Simulation summary

NaCd4As3 (R-3m), (0001) surface / r²SCAN / surface energy: 0.35 J/m^2
(011) orthorhombic Au2Mg3Sc surface (No. 26) / r²SCAN / surface energy: 1.07 J/m^2
YRh16Pt7 (Cm), (20-3) surface / r²SCAN / surface energy: 2.21 J/m^2
Ag8Ga7MoO16 (R-3m), (0001) surface / r²SCAN / surface energy: 0.76 J/m^2
(111) tetragonal GaTi2Sb3 surface (No. 115) / r²SCAN / surface energy: 0.93 J/m^2
(130) tetragonal Cd4HgTe5 surface (No. 82) / r²SCAN / surface energy: 0.32 J/m^2
(11-26) rhombohedral CaTiMoP3O12 surface (No. 161) / r2SCAN+U (remark: perhaps lowered by a distortion) / surface energy: 0.93 J/m^2
(310) tetragonal Be2AgTi2 surface (No. 127) / r²SCAN / surface energy: 2.38 J/m^2
(111) PbNiZr half-Heusler surface, spin polarization neglected / r2SCAN+rVV10 / surface energy: 1.94 J/m^2
Ba6Y2Al4O15 (P2/c), (101) surface / r²SCAN / surface energy: 1.08 J/m^2
Hf2TiN2 (Immm), (011) surface / r²SCAN / surface energy: 2.25 J/m^2
(100) spinel CdDy2S4 surface, another cut of the same face / r²SCAN (remark: may be polar) / surface energy: 0.78 J/m^2
(100) orthorhombic NiMg2La surface (No. 63), spin polarization neglected / r²SCAN / surface energy: 0.98 J/m^2
(001) tetragonal Al3Co2 surface (No. 139) / r²SCAN / surface energy: 1.57 J/m^2
(001) orthorhombic CuNdBaTe3 surface (No. 63) / r²SCAN (remark: perhaps lowered by a distortion) / surface energy: 0.42 J/m^2
(311) cubic uranium dodecaboride surface (No. 225) / r²SCAN / surface energy: 3.14 J/m^2
(10-12) hexagonal ZnEuGe surface (No. 194) / r2SCAN+rVV10 / surface energy: 1.11 J/m^2
(11-21) hexagonal Pt5Ca surface (No. 191) / r²SCAN / surface energy: 1.65 J/m^2
(102) tetragonal AlCuEr2 surface (No. 123) / r2SCAN+rVV10 / surface energy: 1.36 J/m^2
(010) orthorhombic InHg2CuS4 surface (No. 31) / r2SCAN+rVV10 / surface energy: 0.38 J/m^2
(211) tetragonal Nb2TaSi2 surface (No. 127) / r²SCAN / surface energy: 2.16 J/m^2
(102) tetragonal Mg6BaSi2 surface (No. 123) / r²SCAN / surface energy: 0.73 J/m^2
(010) triclinic W2CuBiO8 surface (No. 2) / r²SCAN / surface energy: 0.52 J/m^2
(10-2) monoclinic AsTeSe surface (No. 12) / r2SCAN+rVV10 / surface energy: 0.18 J/m^2
(31-3) monoclinic Zr2HfO surface (No. 15) / r²SCAN / surface energy: 2.09 J/m^2
Ca2Sb2O7 (Fd-3m), (110) surface / r2SCAN+rVV10 (remark: may be polar) / surface energy: 1.91 J/m^2
(10-14) rhombohedral Al2RhFe4 surface (No. 166) / r²SCAN / surface energy: 2.21 J/m^2
(113) tetragonal Ga9Cu5Se16 surface (No. 115) / r²SCAN / surface energy: 0.46 J/m^2
(001) monoclinic In3Au4Li2 surface (No. 12) / r²SCAN / surface energy: 0.56 J/m^2
Cs6SeI4 (R-3c), (12-32) surface / r2SCAN+rVV10 / surface energy: 0.20 J/m^2
(021) orthorhombic AlCu3 surface (No. 59) / r²SCAN / surface energy: 1.48 J/m^2
(120) triclinic NiBi17Y6O36 surface (No. 1) / r²SCAN (remark: perhaps lowered by a distortion) / surface energy: 0.44 J/m^2